{"formula": "Ga2Cu2TeSe3", "sg": "#5", "case": "neutral vacancy on the Cu sublattice", "xc": "r2SCAN+rVV10", "vacancy-induced Δμ_tot [μB]": 0.00}
{"formula": "In3CdAsTe4", "sg": "#1", "case": "neutral vacancy on the Te sublattice", "xc": "r2SCAN+rVV10", "vacancy-induced Δμ_tot [μB]": 0.00}
{"formula": "Na2ZnI4", "sg": "Pnma", "case": "neutral Zn vacancy", "xc": "r2SCAN+rVV10", "vacancy-induced Δμ_tot [μB]": 0.00}
{"formula": "CuSbTe", "sg": "C2/m", "case": "neutral Te vacancy", "xc": "r2SCAN+rVV10", "vacancy-induced Δμ_tot [μB]": 0.00}
{"formula": "NbON", "sg": "#109", "case": "neutral vacancy on the Nb sublattice", "xc": "DFT-r2SCAN", "vacancy-induced Δμ_tot [μB]": 0.00}
{"formula": "LiPt7", "sg": "Fm-3m", "case": "neutral Pt vacancy", "xc": "DFT-PBEsol", "vacancy-induced Δμ_tot [μB]": 0.00}
{"formula": "Al3FeMn2", "sg": "#123", "case": "neutral vacancy on the Fe sublattice", "xc": "DFT-r2SCAN", "vacancy-induced Δμ_tot [μB]": 3.93}
{"formula": "O'3-NiNaO2", "sg": "#12", "case": "neutral vacancy on the Na sublattice", "xc": "r2SCAN+U", "vacancy-induced Δμ_tot [μB]": 1}
{"formula": "TiHf3O8", "sg": "#2", "case": "neutral vacancy on the Ti sublattice", "xc": "DFT-r2SCAN", "vacancy-induced Δμ_tot [μB]": 0.00}
{"formula": "V4SiC3", "sg": "#194", "case": "neutral vacancy on the Si sublattice", "xc": "DFT-r2SCAN", "vacancy-induced Δμ_tot [μB]": 0.00}
{"formula": "PbAg2GeS4", "sg": "#40", "case": "neutral vacancy on the Ag sublattice", "xc": "DFT-r2SCAN", "vacancy-induced Δμ_tot [μB]": 0.00}
{"formula": "AlTa4C3 MAX phase", "case": "neutral vacancy on the Al sublattice", "xc": "DFT-r2SCAN", "vacancy-induced Δμ_tot [μB]": 0.00}